compound & space group & theory & result \\
\hline
BaCd2CoF8 & P2/m, no. 10 & r2SCAN+U shifted to the HSE06 gap & refractive index at 589 nm (at 17° from a) 1.56; refractive index at 589 nm (at 18° from c) 1.57; refractive index at 589 nm (along b) 1.59 \\
NaNd2CuS4 & Cmcm, no. 63 & r2SCAN shifted to the HSE06 gap & refractive index at 589 nm (along a) 2.61; refractive index at 589 nm (along b) 2.57; refractive index at 589 nm (along c) 2.73 \\
TlIn2F7 & Cmmm & r2SCAN shifted to the HSE06 gap & refractive index at 589 nm (along a) 1.64; refractive index at 589 nm (along b) 1.65; refractive index at 589 nm (along c) 1.63 \\
Pb2CuPuO8 & C2/m, no. 12 & r2SCAN shifted to the HSE06 gap & refractive index at 589 nm (at 7° from a) 2.44; refractive index at 589 nm (nearly perpendicular to the ab plane) 2.74; refractive index at 589 nm (nearly perpendicular to the ac plane) 3.61 \\